Computed values

We ran transition-state theory on r²SCAN+rVV10 on the reaction C4H9S* + H2O → Et2S + OH* at a full inhibitor layer of diethyl sulfide (bound by Et2S → C4H9S* + ½ H2; 2.7 per nm²) on bare (111) face of copper (1.48 nm² cell, gas at 10 Pa) (remark: this method missed its lab check on layers' densities and losses) and found that its log10 of the site-normalised net rate (s⁻¹) at 150 °C, parallel reactions not considered is -0.5, its log10 of the site-normalised net rate (s⁻¹) at 250 °C, parallel reactions not considered is -0.2, its log10 of the site-normalised net rate (s⁻¹) at 350 °C, parallel reactions not considered is 0.0 and its log10 of the site-normalised net rate (s⁻¹) at 450 °C, parallel reactions not considered is 0.2.
When the reaction Hf(MeCp)2Me(OMe) → Hf(MeCp)2(OMe)* + Me* (Hf(MeCp)2Me(OMe) = methoxo(methyl)bis(methylcyclopentadienyl)hafnium) at a full inhibitor layer of butanethiol (bound by BuSH → C4H9S* + ½ H2; 6.1 per nm²) on bare (110) face of tungsten (1.48 nm² cell) is calculated with optB88-vdW//r²SCAN+rVV10 (remark: not checked against measurements; from a constrained structure, not a true saddle), the apparent activation energy relative to the separated reactants is 7.01 eV, the activation energy E_a referenced to the adsorbed state is 7.77 eV and the TS energy on the inhibited surface relative to that on the uninhibited surface, each at its best site is 9.43 eV.
When SiH3Cl adsorbed on a-HfO2 with an OH site density of 6.7 sites/nm² (1.19 nm² cell) is calculated with r²SCAN+rVV10 (remark: one patch of a glass that a learned potential made), the adsorption-induced dipole moment per cell, positive if its positive end points away from the surface is -0.61 e Å, the vibrational zero-point term in the adsorption energy is 0.06 eV and the entropy of adsorption in the harmonic approximation at 250 °C and 1 bar is -171 J/(mol K).
When the reaction Ru(tmm)(CO)3 → Ru(tmm)(CO)2* + CO (Ru(tmm)(CO)3 = tricarbonyl(trimethylenemethane)ruthenium) at a full inhibitor layer of ethanol (bound by EtOH + OH* → C2H5O* + H2O; 3.4 per nm²), less one molecule per cell, on Mo native oxide, modeled as a-MoO3 with 4.1 OH/nm² (1.46 nm² cell, gas at 10 Pa) is calculated with transition-state theory on r²SCAN+rVV10 (remark: not checked against measurements; from a constrained structure, not a true saddle; one patch of a glass that a learned potential made; with estimated vibrations), the log10 of the prefactor of the reaction from the adsorbed state in s⁻¹ at 250 °C is 14.0 and the log10(k/s⁻¹) from the adsorbed state at 250 °C is -1.2.
When the reaction [C3H5O]* + Ru(tmm)(CO)3 → [C3H5O]Ru(tmm)(CO)2* + CO (Ru(tmm)(CO)3 = tricarbonyl(trimethylenemethane)ruthenium) at a full inhibitor layer of acetone (bound by acetone → C3H5O* + ½ H2; 3.4 per nm²) on bare TiN(100) surface (1.78 nm² cell) is calculated with optB88-vdW//r²SCAN+rVV10 (remark: not checked against measurements; a higher saddle may lie on the way; from a constrained structure, not a true saddle; its electronic state is in doubt; the constraint may raise the top; the true top may be higher), the activation energy E_a referenced to the adsorbed state is 2.80 eV.
When MoO2Cl2 adsorbed on a full inhibitor layer of aniline (bound by aniline → C6H6N* + ½ H2; 3.3 per nm²) on bare (10-10) face of ruthenium (0.92 nm² cell) is calculated with transition-state theory on optB88-vdW//r²SCAN+rVV10 (remark: not checked against measurements; its electronic state is in doubt; r2SCAN+rVV10's magnetism here may be an artefact; the inhibitors move aside, over an unknown barrier; with estimated vibrations), the Arrhenius E_a for molecular desorption at 400 °C is 1.25 eV, the log10 of the molecular desorption rate constant in s⁻¹ at 250 °C is 5.2, the log10 of the molecular desorption rate constant in s⁻¹ at 400 °C is 8.0 and the log10 of the molecular desorption rate constant in s⁻¹ at 550 °C is 9.7.
When the reaction O-H* + HfCl4 → O-HfCl3* + HCl at a full inhibitor layer of (dimethylamino)trimethylsilane (bound by SiMe3(NMe2) → SiC3H9* + C2H6N*; 0.7 per nm²) on dried amorphous SiO2, with strained, exposed Si and 1.4 free OH per nm² (1.45 nm² cell, gas at 10 Pa) is calculated with transition-state theory on optB88-vdW//r²SCAN+rVV10 (remark: not checked against measurements; one patch of a glass that a learned potential made; the slab has a lower form; with estimated vibrations), the k_B T² d ln k/dT for the reaction from the adsorbed state at 250 °C is 0.51 eV, the log10(k/s⁻¹) from the adsorbed state at 250 °C is 8.8, the decadic logarithm of the reverse reaction rate constant, k in s⁻¹, at 250 °C is 9.5 and the log10 of the reactive uptake coefficient at 250 °C is -0.2.
We ran HSE06-D3(BJ)//r²SCAN+rVV10 on the reaction O-[C5H10F3Si]* + MoO2Cl2 → O-MoOCl2(O[C5H10F3Si])* at a full inhibitor layer of (dimethylamino)dimethyl(3,3,3-trifluoropropyl)silane (bound by SiMe2(C2H4CF3)(NMe2) + H* → SiC5H10F3* + C2H7N; 1.8 per nm²) on amorphous Al2O3 with 7.2 OH per nm² (1.11 nm² cell) (remark: not checked against measurements; one patch of a glass that a learned potential made; the slab has a lower form) and found that its apparent activation energy relative to the separated reactants is 0.66 eV, its activation energy E_a referenced to the adsorbed state is 1.16 eV and its ΔE_rxn (separated reactants → adsorbed products) is -0.78 eV.
We ran transition-state theory on optB88-vdW//r²SCAN+rVV10 on MoCl5 adsorbed on a full inhibitor layer of butanethiol (bound by BuSH + OH* → C4H9S* + H2O; 3.8 per nm²), less one molecule per cell, on disordered RuO2 adlayer on Ru(0001) with surface OH coverage of 3.8 per nm² (model of native RuOx on Ru) (1.57 nm² cell) (remark: not checked against measurements; it binds more strongly between the inhibitors; its electronic state is in doubt; one patch of a glass that a learned potential made; rates may be too high at low temperature; the adsorbed precursor is ionized, so this holds only at about one per cell; the reference layer relaxed to a lower form; with estimated vibrations) and found that its Arrhenius E_a for molecular desorption at 400 °C is 1.09 eV, its log10 of the molecular desorption rate constant in s⁻¹ at 250 °C is 6.3, its log10 of the molecular desorption rate constant in s⁻¹ at 400 °C is 8.7 and its log10 of the molecular desorption rate constant in s⁻¹ at 550 °C is 10.2.